Computed values

Q: What does PBE give for tetragonal FeNiCo₂ (space group P4/mmm)?
A: The energy relative to the composition-weighted average of Ni₃Fe and Co₃Fe in their Pm-3m forms is -9.968 meV per atom, the Poisson's ratio from the Hill-averaged bulk and shear moduli is 0.297, the polycrystalline longitudinal elastic wave velocity vl is 6.085 km/s, the polycrystalline transverse sound velocity is 3.271 km/s and the Debye characteristic temperature from elastic data is 487.3 K.